crystal & symmetry & case & measured & functional & remark & result \\
\hline
F6GaV & R-3 & under biaxial strain of +2.25% in the (0001) plane, other dimensions fixed & - & DFT (LDA) & doubtful: it relaxed to a cell whose proportions differ from the given one's by over 8% & minimum optical phonon frequency ω_min at the Γ point (imaginary modes negative) 154.5 1/cm \\
Pt2Si & I4/mmm & - & - & DFT (LDA) & - & minimum optical phonon frequency ω_min at the Γ point (imaginary modes negative) 138.1 1/cm \\
zinc-blende CdSe & F-43m & -1.5% uniaxial strain along [110] & - & DFT-HSE06 & - & minimum optical phonon frequency ω_min at the Γ point (imaginary modes negative) 162.6 1/cm \\
BaPb2Te3 & P-3m1 & - & - & DFT-PBEsol & - & minimum optical phonon frequency ω_min at the Γ point (imaginary modes negative) 42.66 1/cm \\
CdPb2SnTe4 & R3m & under uniaxial strain of +2% in the [0001] direction, other dimensions fixed & - & SevenNet-l3i5 (machine-learned potential) & - & minimum optical phonon frequency ω_min at the Γ point (imaginary modes negative) 13.82 1/cm \\
K2GaH5 & P4/mmm & - & - & DFT-r2SCAN & - & minimum optical phonon frequency ω_min at the Γ point (imaginary modes negative) 74.13 1/cm \\
O2Ti-II & - & - & O2Ti (phase not stated): thermal conductivity = 8.4 W/(m K) (298 K) & DFT-PBEsol & - & minimum optical phonon frequency ω_min at the Γ point (imaginary modes negative) 145.1 1/cm; mean κ_lat (T = 300 K) 7.150 W/m·K; direction-averaged lattice contribution to the thermal conductivity at room temperature with every element isotopically pure 7.175 W/m·K \\
AsCdGeSb & Cc & under biaxial strain of +2% in the (100) plane, other dimensions fixed & - & DFT-r2SCAN & - & minimum optical phonon frequency ω_min at the Γ point (imaginary modes negative) 43.93 1/cm \\
MgNbPt2 & P4/mmm & - & - & optB88-vdW & - & minimum optical phonon frequency ω_min at the Γ point (imaginary modes negative) 88.19 1/cm \\
CsMnO4Rb2 & I-4 & - & - & DFT-r2SCAN & - & minimum optical phonon frequency ω_min at the Γ point (imaginary modes negative) -35.74 1/cm \\
MgSc2Se4 & I-42m & - & - & DFT (LDA) & - & minimum optical phonon frequency ω_min at the Γ point (imaginary modes negative) 60.09 1/cm; average ε∞ 5.912; directionally averaged long-wavelength refractive index 2.432; linear birefringence (e-ray index minus o-ray index) -0.090 \\
Mn2As & P4/nmm & +1% uniaxial strain along [100] & - & DFT-r2SCAN & - & minimum optical phonon frequency ω_min at the Γ point (imaginary modes negative) 92.78 1/cm \\
layered hexagonal MgMoN2 & - & +2.4% (11-20) biaxial strain & - & DFT-PBEsol & - & minimum optical phonon frequency ω_min at the Γ point (imaginary modes negative) 108.0 1/cm; mean κ_lat (T = 300 K) 40.82 W/m·K; phonon thermal conductivity κph in the plane normal to c at room temperature 50.95 W/m·K; lattice thermal conductivity κL along c at room temperature 20.57 W/m·K; direction-averaged lattice contribution to the thermal conductivity at room temperature with every element isotopically pure 47.28 W/m·K \\
Cd3In3P3SSe2 & Cm & P = 0.5 GPa & - & DFT-HSE06 & - & minimum optical phonon frequency ω_min at the Γ point (imaginary modes negative) 46.66 1/cm \\
Al2In6O & Fm-3m & - & - & SevenNet-0 (machine-learned potential) & - & minimum optical phonon frequency ω_min at the Γ point (imaginary modes negative) -46.55 1/cm \\
BaCa2O3 & Immm & with the lattice vectors of BaSr2O3 & - & AM05 & - & minimum optical phonon frequency ω_min at the Γ point (imaginary modes negative) -152.4 1/cm \\
CuFr2I6Mo & Fm-3m & - & - & PBE0 & not the ground state & minimum optical phonon frequency ω_min at the Γ point (imaginary modes negative) -40.64 1/cm \\
BCo2In2La & P4/mmm & - & - & DFT-r2SCAN & - & minimum optical phonon frequency ω_min at the Γ point (imaginary modes negative) 90.11 1/cm \\
ordered GeSe0.75S0.25 & Cm & - & - & PET-OMat-S (machine-learned potential) & - & minimum optical phonon frequency ω_min at the Γ point (imaginary modes negative) 33.83 1/cm \\
hcp Ni & P6_3/mmc & - & - & optB86b-vdW & - & minimum optical phonon frequency ω_min at the Γ point (imaginary modes negative) 134.4 1/cm \\
Ba2OSnSr & P4/mmm & - & - & vdW-DF-cx & - & minimum optical phonon frequency ω_min at the Γ point (imaginary modes negative) 51.75 1/cm \\
CdSe3TeZn3 & P3m1 & - & - & DFT-PBEsol & - & minimum optical phonon frequency ω_min at the Γ point (imaginary modes negative) 32.49 1/cm; mean κ_lat (T = 300 K) 6.549 W/m·K; phonon thermal conductivity κph in the plane normal to c at room temperature 7.058 W/m·K; direction-averaged lattice contribution to the thermal conductivity at room temperature with every element isotopically pure 6.752 W/m·K \\
AlCaGa2Zn & I-4m2 & under biaxial strain of +3% in the (001) plane, other dimensions fixed & - & PET-OMAD-S (machine-learned potential) & - & minimum optical phonon frequency ω_min at the Γ point (imaginary modes negative) 61.20 1/cm \\
HfSSe & P-3m1 & - & - & r2SCAN+D3(BJ) & - & minimum optical phonon frequency ω_min at the Γ point (imaginary modes negative) 21.38 1/cm \\